InGaZnO4 in a low-density amorphous state at 5.24 g/cm³, Zn atom (neighbours O at 1.90, 1.93 and 2.13 Å; nearest metal Ga at 2.75 Å; 1.7 Å from the defect) at an O vacancy (charge +1; the missing O was bonded to 1 In and 2 Zn; nearest metals Zn at 1.7 Å, In at 2.2 Å, Zn at 2.3 Å, Zn at 3.7 Å and In at 4.0 Å)
functional: r2SCAN
remark: a learned potential made the glass; this form is never the stable one in HSE06
integrated s spin density within the atom's PAW sphere: 0.034 electrons
p component of the local spin magnetization in the PAW sphere: 0.040 electrons
net spin of d character in the atom's projector augmented-wave sphere: 0.007 electrons

amorphous Ga-Zn oxide (Ga:Zn = 1:1), H atom (neighbours Ga at 1.70 Å (which has 3 O), Ga at 1.75 Å (2 O); nearest O at 2.72 and 2.80 Å) at an O vacancy holding one H (charge 0; as H on metal; the missing O was bonded to 2 Ga and 1 Zn; nearest metals Ga at 1.6 Å, Ga at 1.9 Å, Zn at 2.5 Å, Zn at 3.0 Å and Zn at 3.3 Å)
functional: LAK on r²SCAN geometries
remark: a learned potential made the glass; this form is never the stable one in HSE06
integrated s spin density within the atom's PAW sphere: 0.027 electrons